DFT results

- CoNiV2Sb4 [P-31m]: PBEsol density of states within about 0.4 eV of the Fermi level 0.753 states/eV per atom, energy relative to the P-3m1 order -1.699 meV/atom
- Sc4SiPS2 [Cccm]: PBEsol energy of formation -1.6 eV/atom
- sulphur [P3221], at 1.5 GPa: HSE06+D3 calculated band gap 3.2 eV; vs expt.: S (native sulfur, Fddd) at ambient pressure: band gap = 2.6 eV (approximate)
- ordered In0.5Ga0.5BAs2 [P1]: HSE06 calculated band gap 0.9 eV
- Ca2OsBiO6 [R-3]: LMBJ net moment 0.3 μB/atom
- CrPt7 [Fm-3m]: r2SCAN lattice constant a 7.857 Å, density 19.41 g/cm³, mean distance to the nearest neighbour 2.778 Å
- CsMnO2 [Fd-3m]: PBEsol net moment 1.0 μB/atom
- Ti3SbTe6 [R-3]: PBEsol density of states within about 0.2 eV of the Fermi level 0.718 states/eV per atom
- NaCaCoH6 [F-43m]: RPA@r²SCAN energy of formation -0.4 eV/atom
- MnCu4ZnAlGa [P4/mmm]: TM calculated band gap 0.0 eV
- Fe7InAl4 [P-3m1]: r2SCAN density of states within about 0.4 eV of the Fermi level 0.605 states/eV per atom, spin polarisation near the Fermi level -51.92 %, largest spin moment on one atom 2.749 μB
- K3SbO4 [P-43n], -4.5% biaxial strain in the (001) plane, other dimensions held: SCAN mean electron mass 0.49 m_e
- ordered Sc4.5Al1.5N [P-3m1], at 8 GPa: revTPSS (remark: doubtful: the average over energy may be far from the value at the Fermi level itself, and can even change the other way) density of states within about 0.4 eV of the Fermi level 0.728 states/eV per atom
- Zr4InSiC2 [P-6m2]: MS2 (remark: doubtful: it includes the strain energy of another functional's geometry) energy of formation -0.8 eV/atom
- Fe6BSi2 [P-62m], -1.5% biaxial strain in the (0001) plane: PBEsol calculated band gap 0.0 eV
- Na2Ba2UO2S4 [P-1]: HSE06 calculated band gap 2.7 eV
- RuNi3Cu4 [Cmm2]: PBEsol density of states within about 0.2 eV of the Fermi level 1.214 states/eV per atom, spin polarisation near the Fermi level -28.28 %, shear modulus (Hill average) 77.74 GPa, Young's modulus (Hill average) 207.4 GPa, largest spin moment on one atom 0.324 μB, Poisson's ratio (Hill average) 0.334
- Pb3NiN2O [P4/mmm]: r²SCAN+SOC net moment 0.2 μB/atom
- CrMnPt4Al2 [P4mm]: r2SCAN (remark: doubtful: it includes the strain energy of another functional's geometry) energy of formation -0.8 eV/atom
- MgZr3O [Cmcm]: PBEsol (remark: without LO-TO splitting) top optical phonon 495 cm-1
- Zr4HfVN6 [C2/m]: PBEsol density of states within about 0.4 eV of the Fermi level 0.374 states/eV per atom, shear modulus (Hill average) 89.22 GPa, Young's modulus (Hill average) 226.1 GPa, Poisson's ratio (Hill average) 0.267, longitudinal speed of sound in a polycrystal 6.137 km/s, transverse speed of sound in a polycrystal 3.459 km/s
- Cd2LuSbO6 [C2/m]: PBEsol+D3 energy of formation -2.0 eV/atom
- TaW2Ti4Cu2 [C2/m], on the lattice of TaW2Ti4Mo2: HSE06 calculated band gap 0.0 eV
- MgZn7Se8 [I-42m]: r2SCAN volume 23 Å³/atom